Simulation summary

| Crystal | Method | Remark | Result |
|---|---|---|---|
| non-crystalline (Al2O3)0.418(SiO2)0.369(ZrO2)0.213 | r2SCAN+rVV10 | a learned potential made the glass | ε_∞ 2.93; relative permittivity ε_r (static) 8.68 |
| non-crystalline Ge17Si41Te42 (at.%) | r2SCAN+rVV10 | a learned potential made the glass; this method failed its lab check; its conductivities tend to be low | 600 K thermal conductivity by the Allen-Feldman (AF) method 0.165 W/(m K) |